Calculated properties

A (010)-oriented surface of Al3PAsSb (Cm) (6.1 Å thick layer) was studied in revPBE, where its E_vac − E_CBM equals 4.9 eV.